trigonal Ga₃Pt₂ (#164), neutral Ga self-interstitial (Gaᵢ), supercell of 30 atoms, under platinum-rich conditions by r²SCAN → energy of formation 2.91 eV
rhombohedral NbSSe (#160), free-standing 2D crystal, 1-layer slab by PBE+D3(BJ) → ⟨dNN⟩ 2.510 Å, thickness between the outermost atoms 3.241 Å, unit-cell parameter a 3.371 Å
β-beryllium oxide, neutral O vacancy defect (VO), supercell of 32 atoms, under oxygen-rich conditions by GGA-PBEsol → energy of formation 7.43 eV
YBCO (YBa2Cu3O7) by WC (remark: doubtful) → average DOS within approximately ±0.4 eV of the Fermi level 0.425 states/eV per atom
cubic cesium hexachloropalladate(IV) (#225) by GGA-PBEsol → V/N 29.2 Å³ per atom
B3NP2 (Imm2), (100) surface, 9.0 Å film by LAK → valence band maximum below the vacuum level 5.96 eV
orthorhombic AsGa₃P₂ (#36), (100) surface plane, film 17.5 angstroms in thickness by DFT-LDA → valence band maximum below the vacuum level 5.30 eV
monoclinic Ge₃NiPt₃Si (#6), Pd on the Pt site (PdPt) (next to 4 Ge, 4 Pt and 2 Si), 16.7% Pd doping by GGA-PBE → average DOS within approximately ±0.4 eV of the Fermi level 0.319 states/eV per atom
monoclinic Bi₈Se₅Te (#10) by HSE → calculated band gap 0.26 eV
ferroelectric orthorhombic zirconium dioxide, (100) surface plane, film 10.6 angstroms in thickness by RPBE (remark: doubtful: the cells may differ in a second way, such as a distortion that only some of them made, so their differences needn't come from the stated change) → calculated band gap 3.76 eV; vs measured: bulk ZrO2 (phase not stated): band gap 5.8 eV
trigonal AlGa₂N₃ (#156), Sn on the Al site (SnAl) (site 2 of 2), 25% Sn doping by r²SCAN (remark: doubtful: the moment doesn't fit the electron count, so bands are partly filled on this k-mesh) → total magnetic moment per cell 0.781 μB, maximum local spin moment 0.192 μB
TaNb3O8 (C2/m) by GGA-PBEsol (remark: doubtful: it includes the strain energy of another functional's geometry) → formation energy from the elements -2.62 eV atom⁻¹
wurtzite cadmium sulphide, Au on the Cd site (AuCd), 1-in-18 replacement by GGA-PBEsol → substitutional energy 2.40 eV
zinc-blende GaP (F-43m), (110) surface, 3.9 Å film by HSE06@PBE → calculated direct gap Eg,dir 2.816 eV; vs measured: bulk GaP (F-43m): smallest direct gap 2.88 eV (0 K, optical absorption)
PdNiSi2 (P21/m), (010) surface, 6.8 Å film by MACE-MPA-0 (machine-learned potential) → surface energy per unit area 1.56 J/m^2
BiSbSe₂Te, I on the Te site (ITe) in a sheet, 14.3% I doping by HSE03 (remark: doubtful) → total magnetic moment per cell 1 μB
Sc3Al2N5 (C2/m) by PBE0 → calculated widest DOS gap near the Fermi level EF 2.428 eV, calculated HOMO-LUMO gap 2.428 eV
rhombohedral AlBSb₂ (#160), (112̄0) surface plane, film 4.0 angstroms in thickness by GGA-PBEsol → calculated band gap 1.05 eV
Ga6PNAs3Sb (P1), Ge substituting for As (site 3 of 3), 1 in 12 by GGA-PBE → unit-cell parameter a 3.926 Å, lattice parameter b 7.955 Å, lattice parameter c 8.822 Å, average bond length at the dopant site (4 nearest neighbors) 2.416 Å, relative change in mean atomic volume -0.038 %
PtNiCu2Al4 (Pmm2) by revPBE → V/N 13.5 Å³ per atom
hexagonal MoN₂Zr (#187) by GGA-PBEsol → Debye temperature ΘD from the average sound velocity 697.8 K
rhombohedral BiSbTe₃ (#166), free-standing 2D crystal, N = 3 layers by PBE+D3(BJ) → valence band maximum below the vacuum level 4.72 eV
orthorhombic AlSi₂Y₂ (#71), (100) surface plane, film 6.1 angstroms in thickness by PW91 (remark: doubtful) → average DOS within approximately ±0.2 eV of the Fermi level 0.698 states/eV per atom
trigonal MgS₃Zn₂ (#156), (112̄0) surface plane, film 3.9 angstroms in thickness by DFT-LDA → electron affinity 2.99 eV